First-principles data

With MACE-MPA-0 (machine-learned potential), we obtain for rhombohedral Ti₄C₃Bi [R-3m, no. 166] an energy of formation of -0.74 eV per atom. Calculations on orthorhombic Ti₇HfN₄(010) surface [Imm2, no. 44] (thickness t = 3.5 Å) with HISS yield a computed band gap of 0.00 eV. Calculations on rhombohedral Sc₂Ge₃S₃Te₃ [R3m, no. 160] with LDA yield a density of states within about 0.4 eV of the Fermi level of 0.292 states/eV per atom. Calculations on tetragonal Zn₅Ag₄ [I4/mmm, no. 139] with GGA-PBEsol (remark: without LO-TO splitting) yield a top optical phonon of 184 cm⁻¹.